## MnCl₂·2H₂O in C2/m, #12
GW (G₀W₀@r²SCAN) results
theoretical minimum direct band gap: 6.47 eV
theoretical E_g (with SOC): 6.42 eV
renormalisation factor Z at the valence-band maximum: 0.79
CBM quasiparticle weight Z: 0.85

## C₈H₈O₁₄P₂Sn₄ in P2₁/c, #14
hybrid DFT (HSE06) results
theoretical minimum direct band gap: 3.70 eV
theoretical E_g (with SOC): 3.66 eV
theoretical spin-orbit-corrected direct band-gap energy: 3.70 eV

## CuFeAlO₄ in P4₁22, #91
hybrid DFT (HSE06) results
theoretical minimum direct band gap: 2.36 eV

## LiCdSb in F-43m
hybrid DFT (HSE06) results
theoretical minimum direct band gap: 1.05 eV
theoretical E_g (with SOC): 0.82 eV
theoretical spin-orbit-corrected direct band-gap energy: 0.82 eV